{"compound": "CrS", "space_group": "Fm-3m", "method": "r²SCAN", "largest atomic moment [μB]": 3.46, "magnetisation [T]": 0.00, "size of the spin polarisation at Fermi level [%]": 0.0, "lead of parallel spins over the best other order [meV per magnetic atom]": -72, "lab value": "CrS (monoclinic, C2/c): ordered moment = 3.4 μB (for Cr, neutron diffraction)"}
{"compound": "YCr₂Si₂C", "space_group": "#123", "method": "r²SCAN", "largest atomic moment [μB]": 1.35, "magnetisation [T]": 0.00, "size of the spin polarisation at Fermi level [%]": 0.0, "lead of parallel spins over the best other order [meV per magnetic atom]": -18}
{"compound": "VO", "space_group": "Pmmn", "method": "r2SCAN+rVV10", "largest atomic moment [μB]": 2.03, "magnetisation [T]": 0.00, "lead of parallel spins over the best other order [meV per magnetic atom]": -477}
{"compound": "Sr₄Ti₅P₂O₉", "space_group": "#123", "method": "r²SCAN", "largest atomic moment [μB]": 0.32, "magnetisation [T]": 0.00, "size of the spin polarisation at Fermi level [%]": 0.0, "lead of parallel spins over the best other order [meV per magnetic atom]": -8}
{"compound": "ScZr", "space_group": "#187", "method": "r²SCAN", "largest atomic moment [μB]": 0.14, "magnetisation [T]": 0.07, "size of the spin polarisation at Fermi level [%]": 3, "lead of parallel spins over the best other order [meV per magnetic atom]": 4}
{"compound": "Sr₂CoSbO₆", "space_group": "#139", "method": "r2SCAN+U", "largest atomic moment [μB]": 2.98, "magnetisation [T]": 0.00, "lead of parallel spins over the best other order [meV per magnetic atom]": -68}
{"compound": "Mn2Fe2N", "space_group": "P4/mmm", "method": "r²SCAN", "largest atomic moment [μB]": 3.68, "magnetisation [T]": 1.00, "size of the spin polarisation at Fermi level [%]": 48, "lead of parallel spins over the best other order [meV per magnetic atom]": -65}
{"compound": "Ba2ThMn2Sb4", "space_group": "C2/m", "method": "r²SCAN", "largest atomic moment [μB]": 4.23, "magnetisation [T]": 0.00, "lead of parallel spins over the best other order [meV per magnetic atom]": -156}
{"compound": "La₂Th₃Si₃C", "space_group": "#193", "method": "r2SCAN+rVV10", "remark": "the magnetic order is undecided", "largest atomic moment [μB]": 0.05, "magnetisation [T]": 0.03, "size of the spin polarisation at Fermi level [%]": 2}
{"compound": "SmCo2Be2", "space_group": "C2/m", "method": "r²SCAN", "remark": "4f moments left out", "largest atomic moment [μB]": 1.36, "magnetisation [T]": 0.00, "size of the spin polarisation at Fermi level [%]": 0.0}
{"compound": "Cs₃CoF₆", "space_group": "#225", "method": "r2SCAN+U", "largest atomic moment [μB]": 3.16, "magnetisation [T]": 0.00, "lead of parallel spins over the best other order [meV per magnetic atom]": -1}
{"compound": "SrNF", "space_group": "#164", "method": "rev-vdW-DF2", "largest atomic moment [μB]": 0.36, "magnetisation [T]": 0.00, "lead of parallel spins over the best other order [meV per magnetic atom]": -5}
{"compound": "Cr₂Ir₂C", "space_group": "#166", "method": "r²SCAN", "largest atomic moment [μB]": 0.85, "magnetisation [T]": 0.00, "size of the spin polarisation at Fermi level [%]": 0.0, "lead of parallel spins over the best other order [meV per magnetic atom]": -18}
{"compound": "Tc₂Al₂Si", "space_group": "#164", "method": "r²SCAN", "largest atomic moment [μB]": 0.48, "magnetisation [T]": 0.18, "size of the spin polarisation at Fermi level [%]": 54, "lead of parallel spins over the best other order [meV per magnetic atom]": 10.7}
{"compound": "CaFe₂As₂", "space_group": "#139", "method": "r²SCAN", "largest atomic moment [μB]": 2.80, "magnetisation [T]": 0.00, "size of the spin polarisation at Fermi level [%]": 0.0, "lead of parallel spins over the best other order [meV per magnetic atom]": -141, "lab value": "ordered moment = 0.8 μB (for Fe)"}
{"compound": "NaRh2H2", "space_group": "I4/mmm", "method": "r²SCAN", "remark": "the magnetic order is undecided", "largest atomic moment [μB]": 0.43, "magnetisation [T]": 0.00, "size of the spin polarisation at Fermi level [%]": 0.0, "lead of parallel spins over the best other order [meV per magnetic atom]": -0.5}